Calculated properties

We ran HSE on AgCuInGaSe$_{4}$ in I$\bar{4}$ (+2% (100) biaxial strain) and found that its volume is 25 Å³/atom.
We ran r²SCAN on BaAl2ZrO6 in P21/c (at 2.5 GPa) and found that its volume is 13 Å³/atom.